HSE06 run on monoclinic AgPdMoO5 [C2/c] finished: calculated VBM–CBM gap = 0.32 eV